Simulation summary

At the binary-encounter-Bethe (BEB) theory on Hartree-Fock orbitals with an ωB97M-V threshold level, gaseous C2H6 (name: ethane) (remark: not checked against measurements) shows an electron energy at the peak of the ionization cross section of 74 eV.
At the binary-encounter-Bethe (BEB) theory on Hartree-Fock orbitals with an ωB97M-V threshold level, gaseous CH2(SiH3)2 (name: 1,3-disilapropane) (remark: not checked against measurements) shows an electron energy at the peak of the ionization cross section of 64 eV.
According to binary-encounter-Bethe (BEB) theory on Hartree-Fock orbitals with an ωB97M-V threshold, gaseous Hthd (name: 2,2,6,6-tetramethyl-3,5-heptanedione (enol)) (remark: not checked against measurements) has an electron energy at the peak of the ionization cross section of 81 eV.
At the binary-encounter-Bethe (BEB) theory on Hartree-Fock orbitals with an ωB97M-V threshold level, gaseous furan (remark: not checked against measurements) shows an electron energy at the peak of the ionization cross section of 80 eV.
At the binary-encounter-Bethe (BEB) theory on Hartree-Fock orbitals with an ωB97M-V threshold level, gaseous SnH3 (name: tin trihydride) (remark: not checked against measurements) shows an electron energy at the peak of the ionization cross section of 52 eV.
According to binary-encounter-Bethe (BEB) theory on Hartree-Fock orbitals with an ωB97M-V threshold, gaseous N2O (name: nitrous oxide) (remark: not checked against measurements) has an electron energy at the peak of the ionization cross section of 101 eV.
At the binary-encounter-Bethe (BEB) theory on Hartree-Fock orbitals with an ωB97M-V threshold level, gaseous SnF (name: tin monofluoride) (remark: not checked against measurements) shows an electron energy at the peak of the ionization cross section of 64 eV.
At the binary-encounter-Bethe (BEB) theory on Hartree-Fock orbitals with an ωB97M-V threshold level, gaseous GeCl3 (name: trichlorogermyl radical) (remark: not checked against measurements) shows an electron energy at the peak of the ionization cross section of 69 eV.
According to binary-encounter-Bethe (BEB) theory on Hartree-Fock orbitals with an ωB97M-V threshold, gaseous Me2CO (name: acetone) (remark: not checked against measurements) has an electron energy at the peak of the ionization cross section of 84 eV.
At the binary-encounter-Bethe (BEB) theory on Hartree-Fock orbitals with an ωB97M-V threshold level, gaseous CH2=NH (name: methanimine) (remark: not checked against measurements) shows an electron energy at the peak of the ionization cross section of 79 eV.
According to binary-encounter-Bethe (BEB) theory on Hartree-Fock orbitals with an ωB97M-V threshold, gaseous (CF3)2C=CH2 (name: hexafluoroisobutene) (remark: not checked against measurements) has an electron energy at the peak of the ionization cross section of 116 eV.
At the binary-encounter-Bethe (BEB) theory on Hartree-Fock orbitals with an ωB97M-V threshold level, gaseous S3 (name: trisulfur) (remark: not checked against measurements) shows an electron energy at the peak of the ionization cross section of 62 eV.
At the binary-encounter-Bethe (BEB) theory on Hartree-Fock orbitals with an ωB97M-V threshold level, gaseous CH3CHFCH3 (name: 2-fluoropropane) (remark: not checked against measurements; its ionization threshold is unsure) shows an electron energy at the peak of the ionization cross section of 87 eV.
At the binary-encounter-Bethe (BEB) theory on Hartree-Fock orbitals with an ωB97M-V threshold level, gaseous PhEt (name: ethylbenzene) (remark: not checked against measurements) shows an electron energy at the peak of the ionization cross section of 74 eV.
According to binary-encounter-Bethe (BEB) theory on Hartree-Fock orbitals with an ωB97M-V threshold, gaseous CCl (name: chloromethylidyne radical) (remark: not checked against measurements) has an electron energy at the peak of the ionization cross section of 73 eV.
At the binary-encounter-Bethe (BEB) theory on Hartree-Fock orbitals with an ωB97M-V threshold level, gaseous CHF2Cl (name: chlorodifluoromethane) (remark: not checked against measurements) shows an electron energy at the peak of the ionization cross section of 96 eV.
At the binary-encounter-Bethe (BEB) theory on Hartree-Fock orbitals with an ωB97M-V threshold level, gaseous OSiMe3 (name: trimethylsiloxyl radical) (remark: not checked against measurements) shows an electron energy at the peak of the ionization cross section of 78 eV.
According to binary-encounter-Bethe (BEB) theory on Hartree-Fock orbitals with an ωB97M-V threshold, gaseous GeH2F (name: fluorogermyl radical) (remark: not checked against measurements) has an electron energy at the peak of the ionization cross section of 76 eV.
At the binary-encounter-Bethe (BEB) theory on Hartree-Fock orbitals with an ωB97M-V threshold level, gaseous EtCpH (name: 1-ethylcyclopentadiene) (remark: not checked against measurements) shows an electron energy at the peak of the ionization cross section of 74 eV.
At the binary-encounter-Bethe (BEB) theory on Hartree-Fock orbitals with an ωB97M-V threshold level, gaseous CF3CH2OH (name: 2,2,2-trifluoroethanol) (remark: not checked against measurements) shows an electron energy at the peak of the ionization cross section of 112 eV.
At the binary-encounter-Bethe (BEB) theory on Hartree-Fock orbitals with an ωB97M-V threshold level, gaseous H2CS (name: thioformaldehyde) (remark: not checked against measurements) shows an electron energy at the peak of the ionization cross section of 64 eV.
According to binary-encounter-Bethe (BEB) theory on Hartree-Fock orbitals with an ωB97M-V threshold, gaseous 4-FC6H4NH2 (name: 4-fluoroaniline) (remark: not checked against measurements) has an electron energy at the peak of the ionization cross section of 81 eV.
At the binary-encounter-Bethe (BEB) theory on Hartree-Fock orbitals with an ωB97M-V threshold level, gaseous CH2FCN (name: fluoroacetonitrile) (remark: not checked against measurements; its ionization threshold is unsure) shows an electron energy at the peak of the ionization cross section of 96 eV.
At the binary-encounter-Bethe (BEB) theory on Hartree-Fock orbitals with an ωB97M-V threshold level, gaseous C7F8 (name: octafluorotoluene) (remark: not checked against measurements) shows an electron energy at the peak of the ionization cross section of 114 eV.
According to binary-encounter-Bethe (BEB) theory on Hartree-Fock orbitals with an ωB97M-V threshold, gaseous SnHF (name: fluorohydridotin) (remark: not checked against measurements) has an electron energy at the peak of the ionization cross section of 69 eV.
At the binary-encounter-Bethe (BEB) theory on Hartree-Fock orbitals with an ωB97M-V threshold level, gaseous dioxane (name: 1,4-dioxane) (remark: not checked against measurements) shows an electron energy at the peak of the ionization cross section of 86 eV.
At the binary-encounter-Bethe (BEB) theory on Hartree-Fock orbitals with an ωB97M-V threshold level, gaseous GeHFCl (name: chlorofluorogermyl radical) (remark: not checked against measurements) shows an electron energy at the peak of the ionization cross section of 76 eV.
At the binary-encounter-Bethe (BEB) theory on Hartree-Fock orbitals with an ωB97M-V threshold level, gaseous HCOOMe (name: methyl formate) (remark: not checked against measurements) shows an electron energy at the peak of the ionization cross section of 92 eV.
At the binary-encounter-Bethe (BEB) theory on Hartree-Fock orbitals with an ωB97M-V threshold level, gaseous SF2Cl (name: chlorodifluorosulfur) (remark: not checked against measurements) shows an electron energy at the peak of the ionization cross section of 90 eV.
At the binary-encounter-Bethe (BEB) theory on Hartree-Fock orbitals with an ωB97M-V threshold level, gaseous CF3CHF (name: 1,2,2,2-tetrafluoroethyl radical) (remark: not checked against measurements) shows an electron energy at the peak of the ionization cross section of 120 eV.
At the binary-encounter-Bethe (BEB) theory on Hartree-Fock orbitals with an ωB97M-V threshold level, gaseous Me2SO2 (name: dimethyl sulfone) (remark: not checked against measurements) shows an electron energy at the peak of the ionization cross section of 88 eV.
At the binary-encounter-Bethe (BEB) theory on Hartree-Fock orbitals with an ωB97M-V threshold level, gaseous PhCF3 (name: trifluoromethylbenzene) (remark: not checked against measurements) shows an electron energy at the peak of the ionization cross section of 90 eV.